DFT results

## CH2CH2OH adsorbed on Mo(110) precovered with 2.3 (EtCp) per nm², 1.75 nm² cell
rev-vdW-DF2 results
remark: this method missed its lab check on clean surfaces; the clean surface was searched harder than the layer; the clean surface's cell may differ in width
ΔΔE_ads vs. clean surface (positive = weaker binding): 0.82 eV

## SiH3SiH2SiH2 adsorbed on Si-terminated Mo3Si(110) precovered with 14.8 F per nm², 1.35 nm² cell
optB88-vdW//rev-vdW-DF2 results
remark: the same calculation in rev-vdW-DF2 missed its lab check on clean surfaces; the surface itself rearranges; the layer rearranges into a lower form than its reference; an adsorbate has partly split; the layer has a lower arrangement that the search missed; may include a further rebuilding of the surface
ΔΔE_ads vs. clean surface (positive = weaker binding): 1.35 eV

## Ni(CO)4 on Al/Ni-terminated NiAl(110) with 6.4 preadsorbed CO per nm², in-plane cell area 0.94 nm²
optB88-vdW//rev-vdW-DF2 results
remark: the same calculation in rev-vdW-DF2 missed its lab check on clean surfaces; an adsorbed state may be short-lived; it binds differently on the clean surface
ΔΔE_ads vs. clean surface (positive = weaker binding): 1.16 eV

## SiH3SiH2SiH2 adsorbed on a silicon-terminated C54 TiSi2(111) surface already carrying 1.7 C6H6 per square nanometer, in-plane cell area 1.82 nm²
RPBE//rev-vdW-DF2 results
remark: the same calculation in rev-vdW-DF2 missed its lab check on clean surfaces; an adsorbed state may be short-lived; the clean surface's cell may differ in width
ΔΔE_ads vs. clean surface (positive = weaker binding): 0.00 eV

## CH2(ad) on a Ru(0001) slab preloaded with 2.5 acac ligands per nm², 1.59 nm² cell, acac: acetylacetonate
rev-vdW-DF2 results
remark: this method missed its lab check on clean surfaces; the clean surface's cell may differ in width
ΔΔE_ads vs. clean surface (positive = weaker binding): 0.21 eV

## SiH2I2 adsorbed on Si-terminated IrSi(011) (axes b < a < c) precovered with 2.5 CH2CHCH2 per nm², in-plane cell area 1.57 nm²
r2SCAN+rVV10//rev-vdW-DF2 results
remark: the same calculation in rev-vdW-DF2 missed its lab check on clean surfaces; it may split as it lands; an adsorbed state may be short-lived; it binds differently on the clean surface
ΔΔE_ads vs. clean surface (positive = weaker binding): 0.36 eV

## SiH2I2 adsorbed on Ni/Si-terminated NiSi(111) precovered with 1.9 Me-amd per nm², 1.54 nm² cell, Me-amd: N,N'-dimethylacetamidinate
RPBE//rev-vdW-DF2 results
remark: the same calculation in rev-vdW-DF2 missed its lab check on clean surfaces; a pose with a barely broken bond is lower; an adsorbed state may be short-lived; it may split as it lands; the search may have missed a lower arrangement of the layer; the clean surface's cell may differ in width; it binds differently on the clean surface
ΔΔE_ads vs. clean surface (positive = weaker binding): 0.14 eV

## Al(CH3)2Cl adsorbed on Al-terminated γ-TiAl(110) precovered with 4.4 N(CH3)2 per nm², in-plane cell area 1.37 nm²
rev-vdW-DF2 results
remark: this method missed its lab check on clean surfaces; it binds differently on the clean surface
ΔΔE_ads vs. clean surface (positive = weaker binding): 0.80 eV

## NH2 on Me-amd-precovered Ir(111) (2.5 Me-amd/nm²), 1.61 nm² cell, Me-amd: N,N'-dimethylacetamidinate
r2SCAN+rVV10//rev-vdW-DF2 results
remark: the same calculation in rev-vdW-DF2 missed its lab check on clean surfaces; the clean surface's cell may differ in width
ΔΔE_ads vs. clean surface (positive = weaker binding): 0.37 eV

## NiCp(NO) adsorbed on Ni-terminated δ-Ni2Si(100) (axes b < a < c) precovered with 7.6 H per nm², 1.05 nm² cell
rev-vdW-DF2 results
remark: this method missed its lab check on clean surfaces; the layer rearranges into a higher form than its reference, and a lower one may exist; an adsorbate's ring lies on the surface, and has nearly left its metal
ΔΔE_ads vs. clean surface (positive = weaker binding): 0.58 eV

## Cu(hfac)(cod) adsorbed on Al-terminated θ-CuAl2(001) precovered with 3.8 C2H5 per nm², 1.83 nm² cell, cod: 1,5-cyclooctadiene, hfac: hexafluoroacetylacetonate
r2SCAN+rVV10//rev-vdW-DF2 results
remark: the same calculation in rev-vdW-DF2 missed its lab check on clean surfaces; the layer rearranges into a higher form than its reference, and a lower one may exist; an adsorbed state may be short-lived; it may split as it lands; a bond is so stretched that an adsorbate may be little more than its pieces; the clean surface was searched harder than the layer; it binds differently on the clean surface
ΔΔE_ads vs. clean surface (positive = weaker binding): 0.26 eV

## Rh(CH2CHCH2)3 adsorbed on Rh(211) precovered with 7.3 CO per nm², 1.78 nm² cell
RPBE//rev-vdW-DF2 results
remark: the same calculation in rev-vdW-DF2 missed its lab check on clean surfaces; an adsorbed state may be short-lived; it may split as it lands; it binds differently on the clean surface
ΔΔE_ads vs. clean surface (positive = weaker binding): 3.36 eV